First-principles data

PBE predicts that CuAu-ordered Ga2AsSb (P-4m2) has a ΔE<sub>f</sub> of -0.2 eV per atom.